According to PBE, a 2D sheet of BiSbI₆ has an ionization potential of 6.34 eV.
According to HSE06, the (0001) surface of hexagonal diamond Si (space group P63/mmc) (19.1 Å film, hydrogen-capped) has an ionization potential of 4.87 eV.
At the LAK level, a 2D sheet of molybdenum(IV) sulfide (MoS₂) shows an ionization potential of 6.17 eV.
According to PBE, a (112̄0)-oriented SnGe₂SeTe₂ surface (space group P3m1) (6.2 Å thick layer) has an ionization potential of 4.49 eV.